tetragonal zinc(II) bromide (ZnBr₂) (space group I4̄2d, #122), temperature: 300
functional: Boltzmann equation in PET-MAD, on a structure that the potential relaxed and DFT didn't
κC/(κP + κC) at 300 K (phonon BTE, ML potential): 9 %
proportion of heat-carrying phonon scattering due to 4-phonon interactions at 300 K (Peierls-Boltzmann equation, machine-learning force field): 27 %
phonon mean free path at 50% cumulative lattice thermal conductivity at 300 K (BTE, machine-learning potential): 8.5 nm

orthorhombic Li₂Si₇O₁₅ (space group Aem2, #39)
functional: r²SCAN, of the electrons alone, at long wavelengths
birefringence: 0.010
refraction index: 1.525

ZrRhBi (space group F-43m)
functional: r²SCAN, of the electrons alone
refraction index: 4.159
birefringence: 0.000

tetragonal K₂BaTi₂N₄ (space group I4₁/acd, #142)
functional: PBEsol
average volume per atom: 17 A^3/atom

rhombohedral Rb₂KTbF₆ (space group R3, #146)
functional: PBEsol
remark: 4f moments left out
total magnetic moment per atom: 0.0 μB/atom

cubic MgSc₂O₄ (space group Fd3̄m, #227)
functional: r²SCAN
clamped-ion dielectric permittivity ε(∞): 3.71
wavenumber of the lowest optical phonon at the Γ point: 132 cm-1
highest zone-centre phonon wavenumber with the longitudinal-optical (LO) correction: 700 cm-1

AgPO3 (space group P21/c)
functional: r²SCAN
volumetric mass density: 4.13 g/cm³
ΔE vs. competing phases: 41 meV atom⁻¹
cohesive energy (E_coh): 4.62 eV/atom

skutterudite-type nickel triphosphide
functional: r²SCAN
total magnetic moment per atom: 0.0 μB/atom

tetragonal Cs₄AgCl₃ (space group P4/mmm, #123)
functional: the Bethe-Salpeter equation (on r²SCAN's bands)
Bethe-Salpeter binding energy Eb of the first singlet exciton: 0.775 eV
energy of the first bright exciton relative to the lowest singlet exciton: 0.000 meV
E(first non-dark singlet) − E(S1): 0.000 meV
total oscillator strength of the lowest bright exciton: 1.53 per nm³
oscillator strength of the first bright exciton along its strongest polarization direction: 4.6 per nm³
singlet–triplet energy gap ΔEST: 497.2 meV

cubic Y₃ZrTe₄ (space group Pm3̄m, #221)
functional: r²SCAN
largest local moment: 1.21 μ_B
volume magnetization μ0M: 0.00 T
spin polarization ratio at the Fermi energy (absolute value): 0.0 %
energetic preference for ferromagnetism over the lowest-lying alternative ordering: -143 meV per magnetic atom

monoclinic yttrium pentaphosphide (YP₅) (space group P2₁/m, #11)
functional: r²SCAN with independent particles and G0W0's gap
IPA optical dielectric constant: 10.77
polarization-dependent absorption edge shift: 0.37 eV
photovoltaic efficiency limit for an absorber thickness of 500 nm: 13.6 %

tetragonal Li₂NiSn₂ (space group I4₁/amd, #141)
functional: r²SCAN, for the best-conducting or the mean polarisation
remark: above a zero of ε1 at 1.99 eV that is too damped to count
lowest plasmon energy for the most conductive or the average polarisation: 13.71 eV